DFT results

Cs2CuAmBr6 in Fm-3m, cubic; r2SCAN+rVV10; interband imaginary permittivity ε″ at 3 eV: 0.20; interband imaginary permittivity ε″ at 5 eV: 0.70
NiCu5In2 in P4/mmm, tetragonal; DFT (r2SCAN); interband imaginary permittivity ε″ at 3 eV: 9.2; interband imaginary permittivity ε″ at 5 eV: 7.3
Ca2AuGa in Amm2, orthorhombic; DFT (r2SCAN); interband imaginary permittivity ε″ at 3 eV: 5.4; interband imaginary permittivity ε″ at 5 eV: 4.9
Y2ReC2 in Pnma, orthorhombic; DFT (r2SCAN); interband imaginary permittivity ε″ at 3 eV: 11; interband imaginary permittivity ε″ at 5 eV: 7.1